Simulation summary

formula & symmetry & case & theory & remark & result \\
\hline
alpha-quartz SiO$_{2}$ & - & P$_{\mathrm{Si}}$-P$_{\mathrm{Si}}$ complex, charge +1, spin 1/2, about C1 symmetry, nucleus: Si with 4 O at 1.60 to 1.64 Å, 3.01 Å from the atom with the most spin & PBEsol on HSE06 geometries & this charge is never the stable one; the isotropic part lacks core polarization & isotropic ²⁹Si hyperfine parameter A$_{iso}$ 1.05 MHz; ²⁹Si anisotropic HFCC A$_{aniso}$ (A∥ = A$_{iso}$ + 2A_aniso) -0.85 MHz \\
aqueous etch step in which acid hydrolysis with H$_{3}$O⁺ breaks the Si-N bond of Si(OH)$_{2}$-NH in silicon nitride modeled as the ring cluster Si(OH)$_{2}$NH(SiH$_{2}$NH) & - & explicit solvation by 3 further H2O, 1 mol dm⁻³ etchant, by an associative mechanism & B3LYP-D4/C-PCM & this method missed its lab check; ωB97M-V's Si-N barriers are far below those from measured etch rates & free energy rise between the two structures that determine the ωB97M-V barrier (25 °C) 3.3 kJ mol⁻¹ \\
perovskite modification of PbTiO$_{3}$ & - & (001)-oriented film under 0% biaxial strain, Amm2 phase, pseudocubic axes with a ≤ b & r2SCAN+rVV10 & this method missed its lab check; the cell is polar, so this may be a frozen ferroelectric's response; r2SCAN+rVV10 missed a lab check of how strain shifts anatase's soft mode & frequency of the a-polarised soft phonon 39 cm-1; soft-mode frequency along the b axis 39 cm-1; frequency of the c-polarised soft phonon 52 cm-1; relative contribution of the soft mode to the lattice dielectric constant along a 0.91; Δε$_{soft}$/ε$_{ion}$ along b 0.91; ratio of the soft-mode dielectric strength to the ionic permittivity along c 0.89 \\
low-density amorphous InGaZnO$_{4}$ (5.53 g/cm³) & - & Ga atom (neighbours O at 1.91, 1.92, 1.95, 1.97 and 1.99 Å; nearest metal In at 3.09 Å), non-defective cell, melt-quench realization 2 & r2SCAN ΔSCF & not checked against measurements; a learned potential made the glass & Ga 2p core-level shift (CLS) from the mean Ga binding energy in the pristine film 0.04 eV \\
Ru & P6$_{3}$/mmc, no. 194 & randomly distributed P_Ru substitutional defects, N$_{defects}$/N$_{sites}$ = 12.0/100, static ions, directional average & LDA + Kubo-Greenwood on PBEsol geometries & not checked against measurements & residual resistivity ρ$_{0}$ 80.9 micro-ohm cm; residual resistivity per unit defect concentration 6.8 μΩ cm per % of sites \\
monoclinic P21/c ZrO$_{2}$ co-doped with Ga (3.12%) and Ta (3.12%) on the cation sublattice & - & fully relaxed Zr$_{30}$GaTaO$_{64}$ supercell, one special quasi-random structure & DFT-PBEsol & not checked against measurements & smallest of the three pseudocubic lattice parameters 5.116 angstrom; b$_{pc}$ (a$_{pc}$ ≤ b$_{pc}$ ≤ c$_{pc}$) 5.189 angstrom; maximum pseudocubic lattice parameter 5.296 angstrom \\
AlN (wurtzite), B content 4.17% and Lu content 4.17% of cation sites & - & fully relaxed Al$_{44}$B$_{2}$Lu$_{2}$N$_{48}$ supercell, one special quasi-random structure & hybrid DFT (HSE06) & - & √(C$_{33}$^D/ρ) 10.29 km/s \\
Langmuir–Hinshelwood step cyclo[C(CHCH$_{2}$)CHCHCHCH](a) + O(a) → cyclo[C(CHCH)CHCHCHCH](a) + OH(a) over Ir(211) & - & - & harmonic transition-state theory on r2SCAN+rVV10//rev-vdW-DF2 & the same calculation in rev-vdW-DF2 missed its lab check on barriers & log10 of the forward rate coefficient in s⁻¹ per surface site at 200 °C, for unit coverages of the reactants -2.0; log10 of the forward rate coefficient in s⁻¹ per surface site at 300 °C, for unit coverages of the reactants 0.6; log10 of the forward rate coefficient in s⁻¹ per surface site at 400 °C, for unit coverages of the reactants 2.5; common logarithm of the rate constant of the back reaction in s⁻¹ per site, at 300 °C and unit coverages 3.1 \\
ligand exchange reaction [In(H$_{2}$O)$_{6}$]³⁺ + CHN$_{4}$⁻ → [In(CHN$_{4}$)(H$_{2}$O)$_{5}$]²⁺ + H$_{2}$O in water & - & ligand, in any protonation state: tetrazolate & ωB97M-V/SMD//B3LYP-D4 with no outer waters & this method missed its lab check; the method's mean absolute error on like measurements is 8.1 log units & log K for binding at 25 °C 8.8; standard molar Gibbs energy of reaction at 25 °C -50.2 kJ mol⁻¹ \\
amorphous Ga-Zn-O with Ga:Zn = 2:1 & - & Zn atom (bonded to 4 O and 1 H; to 4 O without the defect; 1.92 Å from the defect) at interstitial H (charge -1; as H on metal; nearest metals Zn at 1.7 Å, Zn at 1.8 Å, Zn at 1.9 Å, Ga at 3.1 Å and Ga at 3.5 Å) & HSE06 on r2SCAN geometries & such values missed their lab check; a learned potential made the glass; usually not the lowest form at this charge; includes a lasting rearrangement of the glass & C_Q (e²qQ/h) of ⁶⁷Zn -19.2 MHz \\
aqueous oxidation of the Si-Si bond of SiF-Si at a corner of a ten-atom cage cut from silicon and capped with H, as on a (111) face (a cluster model of silicon) by peracetic acid & - & reactants plus 3 explicit H2O, etchant conc. 1 M, multistep oxidative route & B3LYP-D4/C-PCM & this method missed its lab check & free energy rise between the two structures that determine the ωB97M-V barrier (25 °C) 81.9 kJ mol⁻¹ \\
pristine W(110) & - & reaction [C5H7O2]* + MoOF4 → F* + [C5H7O2]MoOF3* at a full inhibitor layer of acetylacetone (enol) (bound by Hacac → C5H7O2* + ½ H2; 2.7 per nm²), 1.48 nm² periodic slab, gas held at 10 Pa & transition-state theory on optB88-vdW//r2SCAN+rVV10 & not checked against measurements; an unconfirmed saddle; the adsorbed precursor is ionized, so this holds only at about one per cell; with estimated vibrations & log10 of the forward rate constant from the adsorbed state (s⁻¹) at 400 °C 3.5 \\
HfZrO4 & Pc & vacancy of Hf next to a vacancy of O, polar orthorhombic phase, Hf and Zr in alternate (001) planes, charge -1, spin 1/2, on the O site with 2 Hf and 1 Zr at a mean 2.11 Å, about C1 symmetry, nucleus: O with 1 Hf at 2.09 Å and 2 Zr at 2.10 to 2.12 Å, 2.72 Å from the atom with the most spin & r2SCAN on HSE06 geometries & this charge is never the stable one & ¹⁷O nuclear quadrupole coupling e²Qq/h 1.28 MHz; Voronoi spin population of the atom 0.022 electrons \\
lanthanum-doped Ga$_{0.75}$Sc$_{0.25}$N, rocksalt phase, doping level 4.17% of cation sites & - & fully relaxed Ga$_{34}$Sc$_{12}$La$_{2}$N$_{48}$ supercell, one special quasi-random structure & HSE06 on r2SCAN+rVV10 geometries & this method missed its lab check & computed electronic band gap (counting any defect levels) 2.78 eV \\
bare Cu(111) & - & etch step CCl4(g) → CCl3 (on 3 Cu) + Cl (on 3 Cu), where the CCl3 is held only through its Cl, with no bond from its C to the surface (CCl4 breaking its C-Cl bond), 0.88 nm² cell & r2SCAN+rVV10 & not checked against measurements; a far lower form of the product probably exists & ΔE from the separated reactants to the product -1.88 eV \\
aqueous cleavage of the Si-O bond of Si(OH)2F-OSiH3 (a cluster model of SiO2) by water (helped by acetic acid) & - & explicit solvation by 3 further H2O, 1 mol dm⁻³ etchant, by an associative mechanism & ωB97M-V/SMD//B3LYP-D4 & this method missed its lab check & electronic energy of INT3 (adduct) relative to the separated reactants -15.5 kJ mol⁻¹; electronic energy ΔE of transition state 4 (Si–O bond rupture) referenced to the free reactants -15.8 kJ mol⁻¹; ΔE$_{elec}$ of the product complex vs. separated reactants -40.9 kJ mol⁻¹ \\
the gas-phase dissociation Co(CO)(NO)(OH2) → Co(NO)(OH2) + CO & - & - & B2GP-PLYP-D3(BJ)//ωB97X-D3(BJ) & not checked against measurements & BDE at 0 K 1.41 eV \\
bare buckled-dimer Ge(100), p(2×2) cell, following hydrogen adsorption to 9.4 × 10¹⁴ cm⁻² & - & reaction 1/2 H2(g) → H(surface), cell area 1.28 nm² & RPBE//r2SCAN+rVV10 & r2SCAN+rVV10 missed its lab check on metals; a rebuilt layer, which a real surface needn't reach & mean energy change of the reaction on going from zero to this coverage -0.21 eV; mean ΔE$_{rxn}$ from 7.8 nm⁻² up to this coverage 0.13 eV \\
non-crystalline HfO$_{2}$ carrying 6.7 OH per nm² of surface & - & C atom (bonded to 3 H and N; one of 6 alike) of intact adsorbed HfCp(NMe2)3, θ = 0.84 nm⁻² & r2SCAN on r2SCAN+rVV10 geometries & one small patch, and a learned potential made the glass; at best metastable, as a reacted form is lower; a bond of the surface opens & Bader effective charge of carbon in the ground state 0.41 e; final-state Bader charge of C, including the core-hole charge -0.76 e; gain in QTAIM electron population of the adsorbate due to the core hole (exaggerates the charge transfer) 0.12; highest minus lowest initial-state C 1s core-level shift (CLS) among like atoms 0.52 eV \\
In-Ga-Zn oxide (amorphous, 3:2:1 metal atomic ratio) & - & O atom (neighbours Zn at 2.01 Å (which has 4 O), In at 2.14 Å (6 O), In at 2.16 Å (5 O), Ga at 2.32 Å (4 O); 2.41 Å from the defect) at an O vacancy (charge +1; the missing O was bonded to 1 In, 1 Ga and 2 Zn; nearest metals Ga at 1.9 Å, Zn at 2.2 Å, Zn at 2.2 Å, In at 2.4 Å and In at 3.5 Å) & DFT (r2SCAN) & not checked against measurements; a learned potential made the glass; it may ionize in a larger cell; this form is never the stable one in HSE06 & one-third of the trace of the ¹⁷O hyperfine tensor -83.0 MHz; smallest-magnitude principal value of the ¹⁷O hyperfine tensor -66.0 MHz; principal ¹⁷O hyperfine coupling constant of intermediate magnitude -67.0 MHz; ¹⁷O hyperfine principal value (largest in magnitude) -115 MHz \\
Si$_{27}$C$_{18}$O$_{45}$H$_{54}$ model of porous organosilicate glass (SiCOH) with two methyls for every three silicon atoms & - & reaction Si-CH3 + HCl → Si-Cl + CH4 of one molecule with one Si-CH3 bond, one bond chosen as representative, 1.83 Å long, coordination 3 O + 1 C at the attacked Si and 3 H + 1 Si at the leaving C, angles to the bond at that C 110°, 110°, 112° & rev-vdW-DF2 on r2SCAN+rVV10 geometries & barely checked against measurements; the glass is a bond-switching model; probably about 0.2 eV too low, to judge by coupled cluster on molecules & barrier height ΔE‡ relative to the infinitely separated molecule and glass 1.65 eV; E$_{TS}$ − E(lowest state of the molecule beside the bond) 2.00 eV \\
nitrogen–silver neutral-atom pair in isolation & - & lowest-energy state found, with respect to the isolated atoms & scalar-relativistic Hartree-Fock & not checked against measurements & interaction energy ΔE$_{int}$ at 1.6 Å 3.813 eV; interaction energy ΔE$_{int}$ at 1.8 Å 1.596 eV; interaction energy ΔE$_{int}$ at 2 Å 0.712 eV \\
1st TS for Si-Ge cleavage with OH⁻(aq) as the etching species and the SiH$_{2}$(GeH$_{3}$)-GeH$_{3}$ cluster standing in for SiGe & - & 3 further explicit waters, etchant at 1 mol/L, associative path; at this point: Si-O forms & ωB97M-V/SMD//B3LYP-D4 & - & Si-Ge WBO (bond to leaving group) 0.98; IAO partial charge of the central Si 0.37 e; IAO-derived partial atomic charge on the Ge being displaced 0.21 e; forming-bond Si–O Wiberg index 0.17 \\
4H-SiC & P6$_{3}$mc, no. 186 & point defect Sn$_{\mathrm{Si}}$, 4H, Si(h) site, neutral defects at 1×10²⁰ cm⁻³, directionally averaged & r2SCAN + T-matrix and Boltzmann transport & this method missed its lab check & κ$_{L}$ (300 K, boundary MFP 20 nm) 25.8 W/(m K); κ$_{L}$ (300 K, boundary MFP 100 nm) 54.9 W/(m K); κ$_{L}$ (300 K, boundary MFP 1000 nm) 88.6 W/(m K) \\
adsorbate-free TiN(100) paired with non-crystalline SiO$_{2}$ bearing 4.1 OH per square nanometre & - & initial uptake of RuO4 after the inhibitor trichloro(propyl)silane (100 Pa; a full layer wherever it stays), gas-phase precursor at a pressure of 10 Pa & transition-state theory on rev-vdW-DF2//r2SCAN+rVV10 (no better than guessing on published processes) & this method missed its lab check on sticking probabilities; first steps on ideal surfaces, not a film's selectivity; one patch of a glass that a learned potential made; the limits are for a further step that takes 1 s or no time; the slab has a lower form; this approach missed its lab check on selectivity; uptake on TiN(100) may be too high & lower bound on log₁₀(r_TiN(100)/r_SiO$_{2}$) at 150 °C 12.2; lower bound on log₁₀(r_TiN(100)/r_SiO$_{2}$) at 250 °C 10.7; lower bound on log₁₀(r_TiN(100)/r_SiO$_{2}$) at 350 °C 9.6; upper limit of the base-10 logarithm of the uptake rate on TiN(100) relative to SiO$_{2}$ at 150 °C 24.7; upper limit of the base-10 logarithm of the uptake rate on TiN(100) relative to SiO$_{2}$ at 250 °C 23.1; upper limit of the base-10 logarithm of the uptake rate on TiN(100) relative to SiO$_{2}$ at 350 °C 21.9 \\
amorphous In-Ga-O with In:Ga = 3:1 & - & O atom (bonded to 1 In and 2 Ga; 3.44 Å from the defect) at an O vacancy holding one H (charge -1; as H on metal; the missing O was bonded to 1 In and 2 Ga; nearest metals Ga at 1.7 Å, Ga at 1.9 Å, In at 2.0 Å, In at 3.2 Å and Ga at 3.2 Å) & DFT (r2SCAN) & such values missed their lab check; a learned potential made the glass; it may ionize in a larger cell; metals trap two of the electrons, and in HSE06 such forms are almost never as stable as charge +1 & electric quadrupole coupling constant C_Q of the O-17 nucleus 6.03 MHz; η$_{Q}$ 0.16 \\
gas-phase dissociative electron attachment e⁻ + Ti(NCO)(OMe)3 → Ti(OMe)3 + NCO⁻ & - & - & ωB97M-V//ωB97X-D3(BJ) & not checked against measurements & minimum energy thermochemically required for the reaction at 0 K 0.73 eV \\
gaseous As(SiMe3)Cl2 & - & name: dichloro(trimethylsilyl)arsine & ωB97M-V without VV10//ωB97X-D3(BJ) & - & permanent dipole moment 3.34 D \\
bare Mo(110) & - & methoxytrimethylsilane adsorbed, 1.12 nm² cell, gas at 10 Pa & transition-state theory on rev-vdW-DF2//r2SCAN+rVV10 & this method missed its lab check on desorption & common logarithm of the fraction of sites occupied by the intact molecule at equilibrium at 250 °C, disregarding reactions -6.0 \\
V_O with 2 added H near the a-Al$_{2}$O$_{3}$/a-InGaZnO$_{4}$ interface & - & a-InGaZnO$_{4}$ side of interface 1, d = 0.2 Å & hybrid DFT (HSE06) & one site in one model & net spin polarization N↑ − N↓ in charge state +2 0.00 μB \\
C & Fd$\bar{3}$m, no. 227 & point defect Ga$_{\mathrm{C}}$, total spin moment of 2 μB in the +1 charge state and 1 μB in the 0 charge state & DD-r2SCAN & - & (1+/0) donor level above the valence band 0.21 eV; (1+/0) donor level below the conduction band 5.38 eV \\
non-crystalline Al$_{2}$O$_{3}$ carrying 7.2 OH per nm² of surface & - & surface O atom (bonded to H and 2 Al; donating an H bond to O; 2.5 Å below the adsorbate-free surface's top heavy atom) beside the adsorbed product of the step O-H* + HfCl4 → O-HfCl3* + HCl, θ = 0.90 nm⁻² & r2SCAN+rVV10 & one small patch, and a learned potential made the glass; the surface is metastable, as it has a lower form; the product may have lower forms & d(O–H) 1.00 angstrom; d(O–Al) 1.80 angstrom; r(H···O) as hydrogen-bond donor 1.69 angstrom \\